DFT results

[GGA-PBEsol] Co3Si in I4/mcm, (101) surface, 4.0 Å film: mean density of states in a window of roughly ±0.2 eV centred on EF = 1.248 states/eV per atom, near-EF spin polarization = -68.38 %, largest atomic spin magnetic moment = 1.414 Bohr magnetons
[HSE] SrCsF3 in R-3c, neutral Li interstitial defect, 30-atom supercell: computed largest spacing between adjacent energy levels near the Fermi level = 7.600 eV, computed energy gap between occupied and unoccupied states = 0.000 eV
[DSH] Rb3CoH6 in Fm-3m, neutral Rb vacancy (12-fold site), 40-atom cell: computed energy gap between occupied and unoccupied states = 4.285 eV, total spin magnetic moment of the cell = 1 Bohr magnetons, largest atomic spin magnetic moment = 0.462 Bohr magnetons
[r²SCAN] Al3AgAs2Te2 in P-4m2, Zn at the Ag position, substituted fraction x = 1/4: a-axis lattice constant = 4.174 Å, c-axis length = 12.12 Å, mean distance between the dopant and its 4 nearest neighbours = 2.661 Å, lattice volume change on a per-atom basis = -0.796 %
[HSE] CuNi in I41/amd, (001) slab, 8.7 Å thin film (remark: doubtful: it includes the strain energy of another functional's geometry): E_surf = 0.5 J/m^2
[r2SCAN+SOC] Au2PtMg3 in P4/mmm, (101) slab, 12.1 Å thin film: vacuum work function = 3.8 eV
[HISS] InBr2 in Pnna, (001) slab, 10.3 Å thin film: computed minimum vertical band gap = 4.080 eV
[HISS] Ta3Ti3Si4 in C2, Ga at the Si position (site 3 of 3), substituted fraction x = 1/12: mean density of states in a window of roughly ±0.4 eV centred on EF = 0.270 states/eV per atom
[LDA] FeRbS2O8 in P-3, N at the O position (4-fold site), substituted fraction x = 1/24 (remark: not the ground state; doubtful: it includes the strain energy of another functional's geometry): substitutional energy = 5.1 eV
[r²SCAN] Ni3La2Ge in P-6m2: volume = 20 Å³/atom
[r2SCAN+SOC] ZrTiN2 in P4mm, S substituting for N (site 3 of 6), 1 in 24: substitutional energy = 3.3 eV
[r2SCAN-L] Ag2Pd5 in C2/c: mean density of states in a window of roughly ±0.4 eV centred on EF = 1.308 states/eV per atom
[r²SCAN] Ti4C3Bi in R-3m, neutral Bi vacancy, 32-atom supercell (remark: doubtful: the average over energy may be far from the value at the Fermi level itself, and can even change the other way): mean density of states in a window of roughly ±0.4 eV centred on EF = 0.524 states/eV per atom
[optB88-vdW] TaHf2SSe5 in P3m1, neutral S on the Se site (site 5 of 5), 36-atom supercell: mean density of states in a window of roughly ±0.4 eV centred on EF = 0.264 states/eV per atom
[HSE] Al4CuPdCa2 in Amm2, neutral Al vacancy (12-fold site), 32-atom supercell: mean density of states in a window of roughly ±0.4 eV centred on EF = 0.359 states/eV per atom
[r2SCAN+D3(BJ)-ATM+SOC] Ti3Ta in Imm2, (100) surface, 7.0 Å film: vacuum work function = 3.3 eV
[PET-OMat-S (machine-learned potential)] alpha-MoTe2, Mn at the Mo position, substituted fraction x = 1/8 (remark: doubtful: it includes the strain energy of another functional's geometry): substitutional energy = 0.9 eV
[SG4] AlGa3Ag in P63mc, (10-10) slab, 10.2 Å thin film (remark: doubtful: it includes the strain energy of another functional's geometry): E_surf = 0.9 J/m^2
[GGA-PBEsol] PuSb in Fm-3m, (001) slab, 6.1 Å thin film: mean distance to the closest neighbouring atom = 3.092 Å, distance between the top and bottom atomic planes of the slab = 3.577 Å, minimum nearest-neighbour distance = 3.092 Å
[r2SCAN+SOC] Fe2RuBa3O9 in P-3m1: mean density of states in a window of roughly ±0.4 eV centred on EF = 0.223 states/eV per atom, largest atomic spin magnetic moment = 3.739 Bohr magnetons, largest orbital moment magnitude on any atom = 0.018 Bohr magnetons
[HSE] Pb3Zr5O in P63/mcm, Cl at the O position, substituted fraction x = 1/4: mean density of states in a window of roughly ±0.4 eV centred on EF = 0.411 states/eV per atom
[LDA] Mo3CsS3 in P63/m, (0001) slab, 11.0 Å thin film (remark: doubtful: it includes the strain energy of another functional's geometry): E_surf = 1.1 J/m^2
[HLE16] Al2InNAs2 in I-4m2, neutral N vacancy, 30-atom supercell (remark: doubtful: the moment doesn't fit the electron count, so bands are partly filled on this k-mesh): total spin magnetic moment of the cell = 0.842 Bohr magnetons, largest atomic spin magnetic moment = 0.038 Bohr magnetons
[r²SCAN] NiRuSc2 in Fm-3m: computed E_gap = 0.0 eV